Cu3Au-type Pt$_3$Sn, $\mathrm{Ni_{Sn}}$, on 1 of 8 sublattice sites | GGA-PBEsol | density of states within about 0.4 eV of the Fermi level: 0.598 states/eV per atom | spin polarisation near the Fermi level: -21.81 % | largest spin moment on one atom: 1.020 μB
La4CuZn (P4/mmm) | vdW-DF-cx | density of states within about 0.4 eV of the Fermi level: 1.316 states/eV per atom
Sc$_3$AgAl$_3$Ge$_2$ (P31m, no. 157) | HSE | density of states within about 0.4 eV of the Fermi level: 0.365 states/eV per atom
MgRu$_4$FeGa$_2$ (P4/mmm, no. 123) | GGA-PBEsol (remark: not the ground state) | density of states within about 0.4 eV of the Fermi level: 0.831 states/eV per atom | spin polarisation near the Fermi level: 7.94 % | largest spin moment on one atom: 2.344 μB
FeNi$_5$P (P4/mmm, no. 123), $\mathrm{P_{Ni}}^{0}$ (11-fold site), supercell of 28 atoms | GGA-PBEsol | density of states within about 0.4 eV of the Fermi level: 0.756 states/eV per atom | spin polarisation near the Fermi level: -31.85 % | net spin moment of the cell: 16.32 μB | largest spin moment on one atom: 2.998 μB
Pd5Au2Ag (Pbam), neutral Pd vacancy (site 2 of 3), 32-atom cell | WC | density of states within about 0.4 eV of the Fermi level: 1.110 states/eV per atom
AlB2-type TaB$_2$ (P6/mmm, no. 191), $\mathrm{Ce_{Ta}}$, 12.5% Ce doping | SOGGA | density of states within about 0.4 eV of the Fermi level: 0.359 states/eV per atom
Cu3SiTe4 (I-42m), Li substituting for Cu (site 2 of 2), 1 in 12 | r²SCAN | density of states within about 0.4 eV of the Fermi level: 0.451 states/eV per atom
CrFeIr$_2$ (Pmm2, no. 25), $\mathrm{Ir_{Cr}}^{0}$, supercell of 32 atoms | r²SCAN (remark: doubtful: the cells may be in different spin or electronic states, so their differences needn't come from the stated change) | density of states within about 0.4 eV of the Fermi level: 0.715 states/eV per atom
Sr$_3$Ga$_2$As$_4$ (C2/m, no. 12) | GGA-PBEsol | density of states within about 0.4 eV of the Fermi level: 0.119 states/eV per atom
YIn3N4 (Pm-3m), neutral Y vacancy, 32-atom cell | r²SCAN | density of states within about 0.4 eV of the Fermi level: 0.561 states/eV per atom
Au$_{12}$AgZn$_3$ (P4/mmm, no. 123), $\mathrm{Au_{i}}^{0}$, supercell of 32 atoms | HSE12s (remark: doubtful) | density of states within about 0.4 eV of the Fermi level: 0.213 states/eV per atom
TaW$_3$S$_5$Se$_3$ (P1, no. 1), $\mathrm{V_{S}}^{0}$ (site 2 of 5), supercell of 24 atoms | GFN1-xTB (tight binding) (remark: doubtful: the average over energy may be far from the value at the Fermi level itself, and can even change the other way) | density of states within about 0.4 eV of the Fermi level: 0.139 states/eV per atom
Zr$_5$Te$_4$ (I4/m, no. 87), $\mathrm{Cd_{Zr}}$ (12-fold site), on 1 of 15 sublattice sites | HSE | density of states within about 0.4 eV of the Fermi level: 0.440 states/eV per atom
HfPd$_3$Te$_7$Se (P3m1, no. 156), $\mathrm{P_{Te}}$ (site 2 of 7), on 1 of 21 sublattice sites | HSE | density of states within about 0.4 eV of the Fermi level: 0.347 states/eV per atom
Ru$_5$Si$_3$ (P6$_3$/mcm, no. 193), $\mathrm{V_{Ru}}^{0}$ (14-fold site), supercell of 32 atoms | HSE | density of states within about 0.4 eV of the Fermi level: 0.405 states/eV per atom